Formula & Symmetry & Method & Mean atomic volume [A^3/atom] \\
\hline
Rh2NiPtPb8 intermetallic & P422 & PET-OMat-S (machine-learned potential) & 23 \\